At the HSE06 hybrid DFT level, a Pt interstitial in 2H-tungsten(IV) selenide (space group P6₃/mmc, No. 194) shows a nearest-neighbour distance dNN of Pt (neighbour: Se), charge 0 of 2.31 Å.